BaCuGe in P213, (110) surface / r2SCAN+rVV10 / surface energy 0.85 J/m2
LaPt4Hg in Cmmm, (041) facet / r2SCAN / surface energy 1.26 J/m2
Ca4Ta2O9 in P-3c1, (0001) facet / r2SCAN / surface energy 0.86 J/m2
Ca4SiTe2 in Cc, (111) facet / r2SCAN (remark: may be polar) / surface energy 0.62 J/m2
Rb3NbO4 in Pnma, (111) facet / r2SCAN / surface energy 0.28 J/m2
HgBe4Te5 in I-4, (120) facet / r2SCAN+rVV10 / surface energy 0.48 J/m2
Li9MgIrPd7In6 in P2, (11-2) facet / r2SCAN+rVV10 / surface energy 1.09 J/m2
Mn3Fe3BP2 in P-62m, (20-21) facet / r2SCAN / surface energy 1.98 J/m2
MgPdIn in F-43m, (210) facet / PBEsol / surface energy 1.00 J/m2
ZrZnGa2 in I4/mmm, (116) surface / r2SCAN / surface energy 1.32 J/m2
ThTiO4 in I41/amd, (100) facet / r2SCAN / surface energy 0.77 J/m2
TiAl2Si in I-4m2, (111) facet / r2SCAN / surface energy 1.54 J/m2
La3GaN in Cmcm, (131) facet / r2SCAN / surface energy 0.77 J/m2
TiNb2Co2NiSi3 in P21/c, (111) facet, without spin polarization / r2SCAN / surface energy 2.75 J/m2
Ba4Cd4Ge19 in I-43m, (111) facet / r2SCAN (remark: may be polar) / surface energy 0.69 J/m2
ScOs5Al7 in I4mm, (001) facet / r2SCAN / surface energy 1.50 J/m2
BiTe in C2/m, (001) facet / r2SCAN / surface energy 0.04 J/m2
Ba2CdTi2O7 in P-421m, (102) surface / r2SCAN / surface energy 0.78 J/m2
NbO2Cl in P4/n, (100) facet / r2SCAN / surface energy 0.23 J/m2
Na7SrAl8O15N in P1, (-111) facet / r2SCAN (remark: may be polar) / surface energy 1.36 J/m2
InHf3N2 in P63/mmc, (10-12) surface / r2SCAN / surface energy 1.72 J/m2
Sr3MgHfN4 in Pnna, (101) facet / r2SCAN+rVV10 / surface energy 1.08 J/m2
AlS in R3m, (11-20) facet / r2SCAN+rVV10 / surface energy 1.01 J/m2
Re3MnGa2Al2Si4 in P4mm, (110) surface, no spin / r2SCAN / surface energy 2.77 J/m2